tetragonal perovskite TiBaO3, Ni dopant on a Ti site
functional: hybrid DFT (HSE06)
remark: the perfect host is probably unstable at 0 K; this charge state isn't settled
distance from the Ni atom to its nearest neighbour, O (charge 0): 1.81 Å
displacement of the Ni atom from the lattice site (charge 0): 0.12 Å
distance from the Ni atom to its nearest neighbour, O (charge -2): 2.08 Å
displacement of the Ni atom from the lattice site (charge -2): 0.09 Å
distance from the Ni atom to its nearest neighbour, O (charge -4): 2.06 Å
displacement of the Ni atom from the lattice site (charge -4): 0.08 Å

ZrO2 (P4_2/nmc), Ni dopant on a Zr site
functional: DFT (r2SCAN)
remark: this charge state isn't settled
distance from the Ni atom to its nearest neighbour, O (charge -4): 1.83 Å
displacement of the Ni atom from the lattice site (charge -4): 1.36 Å

tetragonal HfO2, interstitial Ni
functional: DD-RSH-CAM
distance from the Ni atom to its nearest neighbour, O (charge +4): 1.78 Å
distance from the Ni atom to its nearest neighbour, O (charge +2): 1.99 Å
distance from the Ni atom to its nearest neighbour, O (charge +1): 2.02 Å
distance from the Ni atom to its nearest neighbour, O (charge -2): 1.98 Å

cubic SrTiO3 (Pm-3m), Ni on Sr's site
functional: DD-RSH-CAM
distance from the Ni atom to its nearest neighbour, O (charge +2): 2.04 Å
displacement of the Ni atom from the lattice site (charge +2): 0.95 Å
distance from the Ni atom to its nearest neighbour, O (charge +1): 2.00 Å
displacement of the Ni atom from the lattice site (charge +1): 1.01 Å
distance from the Ni atom to its nearest neighbour, O (charge 0): 1.97 Å
displacement of the Ni atom from the lattice site (charge 0): 1.16 Å